Computed values

Ta₂V₃Si in P6₃/mmc, (112̄1)-oriented surface; DFT (r2SCAN); surface energy: 2.73 J/m²
Ru₃Ge₄Sb₃ in Im3̄m, (110)-oriented surface; DFT (r2SCAN); surface energy: 1.13 J/m²
Na2PdSn in F-43m, (331) surface; DFT (r2SCAN); surface energy: 0.41 J/m²
LaHfZr4GeNbO16 in P21, (001) surface; DFT (r2SCAN); surface energy: 0.94 J/m²
Na2SnGeI3Br3 in R3, (01-12) surface; r2SCAN+rVV10; surface energy: 0.15 J/m²
Sr₂AgHg₂V₃O₁₂ in I4₁/acd, (100)-oriented surface; DFT (r2SCAN); surface energy: 0.73 J/m²
ordered Sn₀.₇₅Ge₀.₂₅O in R3, (101̄0)-oriented surface; r2SCAN+rVV10; surface energy: 0.64 J/m²
wurtzite zinc oxide in P6₃mc, (101̄0)-oriented surface; DFT (r2SCAN); surface energy: 1.11 J/m²
Pd₃PtHg₄ in I4/mmm, (101)-oriented surface; DFT (r2SCAN); surface energy: 0.87 J/m²
Ni₂OsIr₂ in C2/m, (112)-oriented surface, without spin polarization; DFT (r2SCAN); surface energy: 2.55 J/m²
Rb₃ReO₅ in P2₁/c, (110)-oriented surface; DFT (r2SCAN) (remark: perhaps lowered by a distortion); surface energy: 0.22 J/m²
TiMnCo₄Zn₂ in P4/mmm, (110)-oriented surface; DFT-PBEsol; surface energy: 2.63 J/m²
ruthenium ditelluride in Pa3̄, (110)-oriented surface; DFT (r2SCAN); surface energy: 1.17 J/m²
KNaAl₂Sb₈ in Pmn2₁, (011)-oriented surface; r2SCAN+rVV10 (remark: perhaps lowered by a distortion); surface energy: 0.55 J/m²
Y₂PtO₅ in C2/m, (101)-oriented surface; DFT-PBEsol; surface energy: 1.27 J/m²
Ti2BS in R-3m, (10-17) surface; DFT-PBEsol; surface energy: 1.59 J/m²
Li2Sn2S3 in C2/m, (10-1) surface; r2SCAN+rVV10; surface energy: 0.40 J/m²
Ta₄O in I4/mmm, (103)-oriented surface; DFT-PBEsol; surface energy: 2.37 J/m²
Li2AuAlAs2 in I-42d, (213) surface; DFT (r2SCAN); surface energy: 0.57 J/m²
Ti₆C₅ in C2/m, (131)-oriented surface; DFT (r2SCAN); surface energy: 1.99 J/m²
NaAl4W3Re4O27 in Pmc21, (010) surface; DFT (r2SCAN); surface energy: 1.08 J/m²
Ta₅N₆ in P6₃/mcm, (101̄2)-oriented surface; DFT (r2SCAN); surface energy: 2.11 J/m²
TiAl7 in P4/nmm, (113) surface; DFT (r2SCAN); surface energy: 1.22 J/m²
Ba₆CeO₈ in Fm3̄m, (311)-oriented surface; DFT (r2SCAN); surface energy: 0.71 J/m²